crystal, space group, case, theory, remark, result
single Ru adatom on Ta(110) covered by one pseudomorphic Mo layer, -, -, GGA-PBEsol, not checked against measurements; the added element's arrangement is assumed, hopping barrier along the easiest diffusion direction 0.793 eV; exchange diffusion barrier with a surface atom 1.094 eV
low-density a-InGaZnO4 model with ρ = 5.24 g·cm⁻³, -, "O atom (bonded to 1 Ga and 2 Zn; 3.34 Å from the defect) at an O vacancy holding two H (charge +2; as one H on metal and a hydroxyl; the missing O was bonded to 2 Ga and 2 Zn; nearest metals Ga at 1.8 Å, Ga at 1.9 Å, Zn at 2.6 Å, Zn at 3.4 Å and Zn at 3.6 Å)", r²SCAN, such values missed their lab check; a learned potential made the glass; includes a lasting rearrangement of the glass, oxygen-17 quadrupolar coupling C_Q -3.31 MHz; quadrupolar asymmetry parameter ηQ 0.89
silicon-rich hydrogenated amorphous silicon nitride (SiN:H) with 13% H (modelled as Si52N56H16), -, "reaction Si-N + H2 → Si-H + H-N of one molecule with one Si-N bond, mean over 3 typical bonds", r2SCAN on r2SCAN+rVV10 geometries, the same calculation in r2SCAN+rVV10 missed its lab check on reaction energies; the glass is a bond-switching model; at some sites the attacked bond doesn't fully break, "ΔE_rxn (vs. free molecule + empty glass, negative = favourable) 1.21 eV"
CH2NH2/θ-CuAl2(001) (Al-terminated), -, -, RPBE//rev-vdW-DF2, the same calculation in rev-vdW-DF2 missed its lab check, "formation energy E_f with respect to gaseous CH4, NH3 and H2 0.92 eV"
isolated neutral Xe–Tl diatomic system, -, "state: lowest found, energy reference: free atoms", scalar-relativistic LDA, "not checked against measurements; lacks spin-orbit coupling, which matters here", interaction energy at a separation of 1.2 Å 159.4 eV; interaction energy at a separation of 1.3 Å 106.8 eV; interaction energy at a separation of 1.4 Å 72.70 eV; interaction energy at a separation of 1.5 Å 50.17 eV; interaction energy at a separation of 1.6 Å 34.95 eV; interaction energy at a separation of 1.8 Å 17.26 eV
cleavage of the Si–N bond by aqueous F⁻ in the Si(OH)3-NHBH2 cluster model of SiBN, -, "explicit solvation by 3 further H2O, 1 mol dm⁻³ etchant, by an associative mechanism", PBE0-D3(BJ)/SMD//B3LYP-D4, this method missed its lab check, "ΔGRC relative to isolated reactants (T = 25 °C) 5.0 kJ mol⁻¹; first transition-state free energy referenced to the reactants at infinite separation (silicon–fluorine bond formation, 25 °C) 44.2 kJ mol⁻¹; ΔG of the adduct intermediate with respect to the separate reactants at 25 °C 32.9 kJ mol⁻¹; free energy of the second transition state (Si–N bond breaking and hydrogen transfer) with respect to the isolated reactants at 25 °C 92.5 kJ mol⁻¹; ΔGPC relative to isolated reactants (T = 25 °C) -17.8 kJ mol⁻¹"
gas-phase reaction WBr4 + NH3 → WBr3(NH2) + HBr, -, -, PBE0-D3(BJ), -, imaginary frequency of the transition state (absolute value) 573 1/cm; breaking N-H bond length in the transition state 1.645 Å; breaking W-Br bond length in the transition state 2.831 Å; forming Br-H bond length in the transition state 1.524 Å; forming W-N bond length in the transition state 1.986 Å
reaction Ru(CH2CHCH2)2(cod)(g) + 3 CH3CH(CH3)OH(g) → Ru(s) + 3 CH3C(CH3)O(g) + 14/3 CH3CHCH2(g), -, "cod: 1,5-cyclooctadiene", ωB97M-V with measured sublimation enthalpies, this method missed its lab check, ΔrH(298 K) -0.06 eV
a parallel bilayer of WS2 in AbA BcB stacking, -, "at -4% biaxial strain, sites lettered from the bottom, anions in capitals", rev-vdW-DF2, not checked against measurements, absolute VBM position (referenced to the vacuum above) -5.784 eV; CBM energy referenced to the top-surface vacuum level -4.281 eV
clean TiO2(110) (rutile), -, "reaction Ti* + 2 AlCl3(g) → [2 Al in Ti's place, with 2 Cl adsorbed]* + TiCl4(g) at a top Ti atom (originally bonded to 5 O), surface unit cell of 1.15 nm²", HSE06-D3(BJ)//r2SCAN+rVV10, not checked against measurements; sensitive to the slab's thickness; the new atom lies far from the old one's site, calculated reaction energy of the conversion reaction -3.36 eV
transition state of the gas-phase ligand exchange WH2Cp2 + SiH2Cl2 → WHCp2Cl + SiH3Cl, -, singlet pathway, ωB97X-D3(BJ), -, bond-forming Si···H distance 1.49 Å; Mayer bond order (MBO) of the Si–H bond being formed 0.69
CH3CH2CH3 adsorbed on Mo(321), -, -, RPBE//rev-vdW-DF2, the same calculation in rev-vdW-DF2 missed its lab check, "E_ads (negative if bound) 0.21 eV; E_f (vs. CH4(g), H2(g)) 1.81 eV"
ClF3 on a Si(100)-(2×1) slab whose dimer atoms each carry one F, -, associative (non-dissociative) adsorption at 0.85 nm⁻², r2SCAN+rVV10, "not checked against measurements; at best metastable, as a reacted form is lower in r2SCAN+rVV10", adsorption energy E_ads (negative = exothermic) -0.56 eV
the reaction ZrI4* + SiCl3* → ZrI3* + SiCl3I* on Si-terminated ZrSi2(021) (axes c < a < b), -, -, RPBE//rev-vdW-DF2, "close to its periodic image, so may depend on the cell's size", activation barrier from reactants adsorbed at infinite separation 1.39 eV
dissociative electron attachment to gas-phase Mg(NH2) giving NH2⁻ and Mg, -, -, ωB97M-V//ωB97X-D3(BJ), not checked against measurements, thermochemical onset at 0 K 1.06 eV
gaseous BF3(py), -, name: trifluoro(pyridine)boron, ωB97M-V//ωB97X-D3(BJ), -, C 2p character of the excess-electron orbital in the relaxed anion 74 %; N 2p character of the excess-electron orbital in the relaxed anion 22 %; RMS orbital radius of the additional electron in the relaxed negative ion 2.0 Å
gaseous GaMe(OSiH3)⁻, -, "singlet, anion of: methyl(siloxo)gallium", ωB97X-D3(BJ), -, d(Ga–C) 2.075 Å; d(Ga–O) 1.958 Å; bond angle ∠(C–Ga–O) 93 °
adsorbed CH2CHC on Si-terminated NiSi2(111), -, -, optB88-vdW//rev-vdW-DF2, the same calculation in rev-vdW-DF2 missed its lab check, "E_f (vs. CH4(g), H2(g)) 3.60 eV"
(107)[010] symmetric tilt GB in C11b-structured MoSi2, -, -, GGA-PBEsol, not checked against measurements, grain boundary energy 2.127 J m⁻²
amorphous SiO2 with 4.1 OH per 100 Å² of surface, -, "reaction [C4H12NSi]* + Mo(C6H6)2 → [C4H12NSi]Mo(C6H6)* + C6H6 at a full inhibitor layer of bis(dimethylamino)dimethylsilane (bound by SiMe2(NMe2)2 + H* → SiC4H12N* + C2H7N; 2.1 per nm²), 1.45 nm² supercell, gas pressure 10 Pa", transition-state theory on optB88-vdW//r2SCAN+rVV10, "not checked against measurements; a structure isn't fully relaxed; from a constrained structure, not a true saddle; one patch of a glass that a learned potential made; the slab has a lower form; with estimated vibrations", "base-10 logarithm of the reactive sticking coefficient, 250 °C -18.4"
Ti5Si3, P63/mcm, "Na on Ti's site, the lowest of the inequivalent sites", optB86b-vdW on r2SCAN geometries, not checked against measurements, solution energy of Na relative to bulk Na and bulk Ti 2.81 eV
c-In2O3, -, "In vacancy (VIn), charge +1, spin 1, on the In site with 6 O at a mean 2.19 Å, about C1 symmetry, nucleus: O with 1 O at 1.31 Å and 1 In at 2.47 Å, 3.66 Å from the atom with the most spin, mean of 2 alike", HSE06, "a lower, rearranged state exists; the state is in doubt", isotropic ¹⁷O HFCC -24.1 MHz; electron–nuclear dipolar coupling constant T for ¹⁷O (A∥ = A_iso + 2T) -42.0 MHz; Voronoi spin population of the atom 0.479 electrons; net s-electron spin within the atom's projector augmented-wave sphere 0.009 electrons; spin-up minus spin-down p occupation in the atom's PAW sphere 0.399 electrons
CH2CHO adsorbed on Cu(111), -, -, rev-vdW-DF2, this method missed its lab check, "formation energy E_f with respect to gaseous CH4, H2O and H2 2.56 eV"
one N atom replacing one O atom in amorphous In-Ga-Zn oxide (In:Ga:Zn atomic ratio 2:1:2), -, "O position with an original first shell of Ga at 1.80 Å, Zn at 1.96 Å and In at 2.10 Å, EC − EF = 0, w.r.t. ½N2 and ½O2", HSE06 (relaxed in HSE06), "a learned potential made the glass; not checked against measurements, and a related check on crystals missed; one site in one model", formation energy of the defect in the +1 charge state 5.92 eV; formation energy of the defect in the 0 charge state 4.71 eV; formation energy of the defect in the -1 charge state 4.17 eV